Computed values

According to r2SCAN + a Boltzmann size-effect model, hcp Ru [P63/mmc] ((10-10) top surface, current in that plane and perpendicular to [-12-10], single crystal with fully diffuse surfaces) (remark: not checked against measurements) has a 295 K resistivity of a square nanowire, 5 nm × 5 nm cross-section of 10.2 μΩ-cm, a 295 K resistivity of a square nanowire, 10 nm × 10 nm cross-section of 8.06 μΩ-cm and a 295 K resistivity of a square nanowire, 20 nm × 20 nm cross-section of 6.84 μΩ-cm.

At the r2SCAN + a Boltzmann size-effect model level, orthorhombic Ti₃B₄ [Immm] ((010) top surface, current along [100], single crystal with fully diffuse surfaces) (remark: not checked against measurements; its bulk resistivity comes from a calculation that missed its lab check) shows a 295 K resistivity of a square nanowire, 5 nm × 5 nm cross-section of 19.5 μΩ-cm, a 295 K resistivity of a square nanowire, 10 nm × 10 nm cross-section of 14.0 μΩ-cm and a 295 K resistivity of a square nanowire, 20 nm × 20 nm cross-section of 11.0 μΩ-cm.

According to r2SCAN + a Boltzmann size-effect model, trigonal tantalum heminitride (Ta₂N) [P3̄m1] ((10-11) top surface, current in that plane and perpendicular to [-12-10], single crystal with fully diffuse surfaces) (remark: not checked against measurements; its bulk resistivity comes from a calculation that missed its lab check) has a 295 K resistivity of a square nanowire, 5 nm × 5 nm cross-section of 27.8 μΩ-cm, a 295 K resistivity of a square nanowire, 10 nm × 10 nm cross-section of 21.2 μΩ-cm and a 295 K resistivity of a square nanowire, 20 nm × 20 nm cross-section of 17.9 μΩ-cm.

At the r2SCAN + a Boltzmann size-effect model level, tetragonal Pt₂CuIn [P4/mmm] ((101) top surface, current in that plane and perpendicular to [010], single crystal with fully diffuse surfaces) (remark: not checked against measurements; its bulk resistivity comes from a calculation that missed its lab check) shows a 295 K resistivity of a square nanowire, 5 nm × 5 nm cross-section of 37.8 μΩ-cm, a 295 K resistivity of a square nanowire, 10 nm × 10 nm cross-section of 22.4 μΩ-cm and a 295 K resistivity of a square nanowire, 20 nm × 20 nm cross-section of 14.6 μΩ-cm.

At the r2SCAN + a Boltzmann size-effect model level, CuAu-type LiBi (averaged over orientations, single crystal with fully diffuse surfaces) (remark: not checked against measurements; its bulk resistivity comes from a calculation that missed its lab check) shows a 295 K resistivity of a square nanowire, 5 nm × 5 nm cross-section of 37.7 μΩ-cm, a 295 K resistivity of a square nanowire, 10 nm × 10 nm cross-section of 25.4 μΩ-cm, a 295 K resistivity of a square nanowire, 20 nm × 20 nm cross-section of 19.4 μΩ-cm and a 295 K resistivity of a square nanowire, 50 nm × 50 nm cross-section of 16.0 μΩ-cm.

According to r2SCAN + a Boltzmann size-effect model, TiNiSi-type ScRuSi ((111) top surface, current along [1-10], single crystal with fully diffuse surfaces) (remark: not checked against measurements; its bulk resistivity comes from a calculation that missed its lab check) has a 295 K resistivity of a square nanowire, 5 nm × 5 nm cross-section of 150 μΩ-cm, a 295 K resistivity of a square nanowire, 10 nm × 10 nm cross-section of 128 μΩ-cm and a 295 K resistivity of a square nanowire, 20 nm × 20 nm cross-section of 117 μΩ-cm.

At the r2SCAN + a Boltzmann size-effect model level, hexagonal ReBe₂ [P6₃/mmc] ((0001) top surface, current along [11-20], single crystal with fully diffuse surfaces) (remark: not checked against measurements; its bulk resistivity comes from a calculation that missed its lab check) shows a 295 K resistivity of a square nanowire, 5 nm × 5 nm cross-section of 37.4 μΩ-cm, a 295 K resistivity of a square nanowire, 10 nm × 10 nm cross-section of 27.1 μΩ-cm and a 295 K resistivity of a square nanowire, 20 nm × 20 nm cross-section of 22.0 μΩ-cm.

According to RPBE + a Boltzmann size-effect model, cubic Ni₂TaAl [Fm3̄m] ((110) top surface, current in that plane and perpendicular to [1-10], single crystal with fully diffuse surfaces) (remark: not checked against measurements; its bulk resistivity comes from a calculation that missed its lab check; the lattice has imaginary phonons at 295 K in one or more functionals) has a 295 K resistivity of a square nanowire, 5 nm × 5 nm cross-section of 78.5 μΩ-cm, a 295 K resistivity of a square nanowire, 10 nm × 10 nm cross-section of 70.1 μΩ-cm and a 295 K resistivity of a square nanowire, 20 nm × 20 nm cross-section of 66.0 μΩ-cm.

According to RPBE + a Boltzmann size-effect model, AuCu3-type ScGa₃ (averaged over orientations, single crystal with fully diffuse surfaces) (remark: not checked against measurements; its bulk resistivity comes from a calculation that missed its lab check) has a 295 K resistivity of a square nanowire, 5 nm × 5 nm cross-section of 32.3 μΩ-cm, a 295 K resistivity of a square nanowire, 10 nm × 10 nm cross-section of 23.1 μΩ-cm, a 295 K resistivity of a square nanowire, 20 nm × 20 nm cross-section of 18.4 μΩ-cm and a 295 K resistivity of a square nanowire, 50 nm × 50 nm cross-section of 15.7 μΩ-cm.

According to r2SCAN + a Boltzmann size-effect model, tetragonal HfNi₂Si₂ [I4/mmm] ((101) top surface, current in that plane and perpendicular to [010], single crystal with fully diffuse surfaces) (remark: not checked against measurements; its bulk resistivity comes from a calculation that missed its lab check) has a 295 K resistivity of a square nanowire, 5 nm × 5 nm cross-section of 22.0 μΩ-cm, a 295 K resistivity of a square nanowire, 10 nm × 10 nm cross-section of 15.6 μΩ-cm and a 295 K resistivity of a square nanowire, 20 nm × 20 nm cross-section of 12.3 μΩ-cm.

According to r2SCAN + a Boltzmann size-effect model, Al2Ti [Cmmm] ((010) top surface, current along [100], single crystal with fully diffuse surfaces, with the a axis shorter than b) (remark: not checked against measurements; its bulk resistivity comes from a calculation that missed its lab check) has a 295 K resistivity of a square nanowire, 5 nm × 5 nm cross-section of 40.6 μΩ-cm, a 295 K resistivity of a square nanowire, 10 nm × 10 nm cross-section of 26.0 μΩ-cm and a 295 K resistivity of a square nanowire, 20 nm × 20 nm cross-section of 18.6 μΩ-cm.

At the r2SCAN + a Boltzmann size-effect model level, D022 TaNi3 [I4/mmm] ((110) top surface, current along [1-11], single crystal with fully diffuse surfaces) (remark: not checked against measurements; its bulk resistivity comes from a calculation that missed its lab check) shows a 295 K resistivity of a square nanowire, 5 nm × 5 nm cross-section of 37.8 μΩ-cm, a 295 K resistivity of a square nanowire, 10 nm × 10 nm cross-section of 24.3 μΩ-cm and a 295 K resistivity of a square nanowire, 20 nm × 20 nm cross-section of 17.3 μΩ-cm.

At the RPBE + a Boltzmann size-effect model level, LuIr3B2 [P6/mmm] ((10-10) top surface, current in that plane and perpendicular to [0001], single crystal with fully diffuse surfaces) (remark: not checked against measurements; its bulk resistivity comes from a calculation that missed its lab check; the phonons aren't converged; the lattice has imaginary phonons at 295 K in one or more functionals) shows a 295 K resistivity of a square nanowire, 5 nm × 5 nm cross-section of 180 μΩ-cm, a 295 K resistivity of a square nanowire, 10 nm × 10 nm cross-section of 146 μΩ-cm and a 295 K resistivity of a square nanowire, 20 nm × 20 nm cross-section of 130 μΩ-cm.

At the r2SCAN + a Boltzmann size-effect model level, YRh2Si2 [I4/mmm] ((101) top surface, current along [010], single crystal with fully diffuse surfaces) (remark: not checked against measurements; its bulk resistivity comes from a calculation that missed its lab check) shows a 295 K resistivity of a square nanowire, 5 nm × 5 nm cross-section of 70.5 μΩ-cm, a 295 K resistivity of a square nanowire, 10 nm × 10 nm cross-section of 48.4 μΩ-cm and a 295 K resistivity of a square nanowire, 20 nm × 20 nm cross-section of 36.7 μΩ-cm.

According to r2SCAN + a Boltzmann size-effect model, titanium aluminium carbide 312 MAX phase ((0001) top surface, current in that plane and perpendicular to [11-20], single crystal with fully diffuse surfaces) (remark: not checked against measurements; its bulk resistivity comes from a calculation that missed its lab check) has a 295 K resistivity of a square nanowire, 5 nm × 5 nm cross-section of 29.6 μΩ-cm, a 295 K resistivity of a square nanowire, 10 nm × 10 nm cross-section of 21.3 μΩ-cm and a 295 K resistivity of a square nanowire, 20 nm × 20 nm cross-section of 16.8 μΩ-cm.

At the r2SCAN + a Boltzmann size-effect model level, hexagonal Al₅W [P6₃22] ((10-11) top surface, current in that plane and perpendicular to [-12-10], single crystal with fully diffuse surfaces) (remark: not checked against measurements; its bulk resistivity comes from a calculation that missed its lab check) shows a 295 K resistivity of a square nanowire, 5 nm × 5 nm cross-section of 74.6 μΩ-cm, a 295 K resistivity of a square nanowire, 10 nm × 10 nm cross-section of 43.4 μΩ-cm and a 295 K resistivity of a square nanowire, 20 nm × 20 nm cross-section of 27.7 μΩ-cm.